According to r2SCAN, interstitial oxygen in amorphous indium gallium oxide (In:Ga = 3:1) (charge -2, as an oxide ion, with O bonded to Ga at 1.87 Å, Ga at 1.93 Å, In at 2.12 Å, In at 2.64 Å) (remark: a learned potential made the glass) has an ω_max of the defect (harmonic, host fixed) of 598 cm-1 and a QTAIM charge of that O atom of -1.32 e.